With optB86b-vdW on r2SCAN geometries, we obtain for Ni at the Al position in TiAlN₂ (#141) (an ordered alloy) (remark: not checked against measurements) a dissolution energy of Ni with elemental bulk Ni and Al as reference states of 3.12 eV.
With r2SCAN + defect scattering theory, we obtain for Sn at the Ni position in NiAl (#221) (remark: not checked against measurements; may not be converged with the cell's size) a specific residual resistivity (dilute limit) of 3.37 μΩ cm per at.%.
With r²SCAN, we obtain for a missing Ga atom complexed with a missing N atom in wurtzite GaN (net spin 2 μB at charge +2 and 1 μB at charge +1) a mass-weighted lattice relaxation ΔQ between the +2 and +1 charge states of 1.44 amu^½ Å and a largest shift in atomic position between the relaxed +2 and +1 charge states of 0.08 Å.
Calculations on tetrakis(dimethylamido)hafnium adsorbed on a full inhibitor layer of benzotriazole (bound by benzotriazole + OH* → C6H4N3* + H2O; 2.1 per nm²), less one molecule per cell, on amorphous SiO2 with 4.1 OH per nm² (1.45 nm² cell) with optB88-vdW//r2SCAN+rVV10 (remark: not checked against measurements; one patch of a glass that a learned potential made; the reference layer relaxed to a lower form; the slab has a lower form) yield a molecular adsorption energy (negative if bound) of -1.16 eV.
Calculations on an isolated slab with 8 metal-atom layers built from bulk ferroelectric Pca21 ZrO₂ in the (011) orientation (polar axis c, at -1.5% biaxial strain, with 1 × (OH⁻ added on the positive face and H⁺ added on the negative face) per 37 Å² cell) with PBEsol on r2SCAN+rVV10 geometries (remark: not checked against measurements; rough, as the bare film leaves this phase) yield a reaction energy relative to the bare film per pair of charges added to the surfaces, with uptake of H₂O (negative if favorable) of -0.542 eV.
With harmonic transition-state theory on r2SCAN+rVV10//rev-vdW-DF2, we obtain for Mo–PF₂ bond cleavage in adsorbed Mo(PF₂), giving Mo* + PF₂*, on Mo(110) (remark: the same calculation in rev-vdW-DF2 missed its lab check on barriers; the saddle has no imaginary mode on a rigid slab) a log10 of the forward rate coefficient in s⁻¹ at 200 °C of 10.8, a log10 of the forward rate coefficient in s⁻¹ at 300 °C of 11.0, a log10 of the forward rate coefficient in s⁻¹ at 400 °C of 11.2 and a base-10 logarithm of the per-site reverse rate constant in s⁻¹ at 300 °C and unit coverages of 10.1.
Calculations on a Zn atom (bonded to 4 O; 3.61 Å from the defect) at interstitial H (charge +1; as a hydroxyl; nearest metals Zn at 2.5 Å, Zn at 2.5 Å, In at 2.7 Å, Ga at 2.9 Å and Zn at 3.0 Å) in amorphous mixed oxide of indium, gallium and zinc in the atomic proportions 1:3:6 with HSE06 on r2SCAN geometries (remark: such values missed their lab check; a learned potential made the glass; the structure isn't a minimum in HSE06) yield a ⁶⁷Zn C_Q of 18.4 MHz.
Calculations on CH₃CHCH₂ on a tetragonal MoSi₂(110) surface terminated by both Mo and Si atoms with detailed balance with unit sticking on r2SCAN+rVV10//rev-vdW-DF2 (remark: the same calculation in rev-vdW-DF2 missed its lab check on binding energies) yield a log10 of the desorption rate constant in s⁻¹ at 200 °C of 3.4, a log10 of the desorption rate constant in s⁻¹ at 300 °C of 6.0 and a log10 of the desorption rate constant in s⁻¹ at 400 °C of 7.8.